DFT results

| Formula | Symmetry | Case | Method | Remark | Result |
|---|---|---|---|---|---|
| TiNb2Ru6Al3 | Immm | (001) surface, 12.9 Å film | DFT-PBEsol | - | electronic DOS in a window of about ±0.2 eV centered on the Fermi energy 0.468 states/eV per atom |
| LaAuZn2Ge(100) | #107 | 6.3-Å-thick slab | r2SCAN+SOC | - | electronic DOS in a window of about ±0.2 eV centered on the Fermi energy 0.479 states/eV per atom |
| SrLa2(10-10) | #164 | 9.8-Å-thick slab | DFT-HSE06 | doubtful | electronic DOS in a window of about ±0.2 eV centered on the Fermi energy 1.095 states/eV per atom |
| Al | - | film with its surfaces parallel to the (10-11) planes, around 11 angstroms thick, outermost aluminum swapped out for indium | DFT-HSE06 | - | electronic DOS in a window of about ±0.2 eV centered on the Fermi energy 0.421 states/eV per atom |
| Mg3Sc4Cu(110) | #123 | 6.9-Å-thick slab | DFT-HSE06 | - | electronic DOS in a window of about ±0.2 eV centered on the Fermi energy 0.858 states/eV per atom |
| Mn3Fe2Co2 | R-3m | (11-20) surface, 6.1 Å film | DFT-PBEsol | doubtful | electronic DOS in a window of about ±0.2 eV centered on the Fermi energy 1.359 states/eV per atom; spin polarization near E_F -20.26 %; largest atomic spin magnetic moment 2.921 Bohr magnetons |
| Y3FeAl3Sn2(10-10) | #189 | 12.4-Å-thick slab | DFT-PBEsol | - | electronic DOS in a window of about ±0.2 eV centered on the Fermi energy 0.682 states/eV per atom |
| Nb2V3Mo2(10-11) | #166 | 3.7-Å-thick slab | DFT-PBEsol | - | electronic DOS in a window of about ±0.2 eV centered on the Fermi energy 1.337 states/eV per atom |